Simulation summary

HSE06 (partly with r²SCAN force constants) + T-matrix and Boltzmann transport run on bixbyite In2O3 (Ia-3), Er on In's site, C2-symmetric In site, charge +2, no free-carrier scattering, 1e20 defects/cm³ (remark: the same calculation in r2SCAN missed its lab check on dopants that give free carriers; the defect's scattering is probably a little low) finished: lattice thermal conductivity suppression (1 − κL/κL,0) at 300 K = 16 %, 1/κ_defective − 1/κ_pristine at 300 K = 15 m K/kW
r2SCAN run on indium monophosphide (F-43m), ordered Be-for-In substitution (1 per 8 In sites), cell formula In7BeP8, SG F-43m, charge 0, tensile axis [111], other σij = 0 finished: volumetric strain at a tensile strain of 1% = 0.4 %, volumetric strain at a tensile strain of 2.5% = 1.2 %, volumetric strain at a tensile strain of 5% = 2.4 %, volumetric strain at a tensile strain of 7.5% = 3.9 %, volumetric strain at a tensile strain of 8.8% = 4.6 %, volumetric strain at a tensile strain of 10% = 5.6 %